Formula; Space group; Case; Theory; Calculated energy gap [eV]
Sc2GaAlN4; I-4; +2.4% biaxial strain in the (001) plane; BEEF-vdW; 2.92